Q: What does HSE06@PBE give for B$_5$AlN$_6$ in R3 (+2% axial strain in the [0001] direction)?
A: The computed smallest direct gap is 6.990 eV.